ErZnAsO in P4/nmm, (001) slab by r2SCAN → surface energy 0.81 J/m²